First-principles data

formula & symmetry & system & functional & remark & result \\
\hline
Al1 As4 Ga4 Sb1(010) surface & Cm, #8 & slab thickness = 6.1 Å & PBE & - & ionization potential 4.86 eV \\
rocksalt SnAs(001) surface & Fm-3m, #225 & slab thickness = 14.3 Å & PBEsol & doubtful & E_surf 0.48 J m-2 \\
intermetallic LaAu(010) surface & Cmcm, #63 & slab thickness = 11.4 Å & PBE & - & electronic density of states near the Fermi level (within about 0.2 eV) 1.030 states/eV per atom \\
α-quartz BeF2 & P3121 & (0001) surface, 5.3 Å film & LDA & doubtful: it includes the strain energy of another functional's geometry & E_surf 1.34 J m-2 \\
InAl3PAs3 & Pm & - & PBE+D3(BJ) & - & V/N 23.4 Å^3/atom \\
ordered Mg0.25Zn0.75O(100) surface & Imm2, #44 & slab thickness = 5.2 Å & SevenNet-0 (machine-learned potential) & - & E_surf 1.04 J m-2 \\
half-Heusler HfNiSi(110) surface & - & slab thickness = 4.0 Å & PET-OMat-S (machine-learned potential) & - & E_surf 2.07 J m-2 \\
vanadium molybdenum arsenide (VMoAs2) & P-3m1, #164 & - & PBE & - & unit-cell parameter a 3.300 Å; cell parameter along the c axis 6.685 Å; density 7.814 g/cm³; average nearest-neighbor distance 2.517 Å; shortest interatomic distance d_min 2.499 Å \\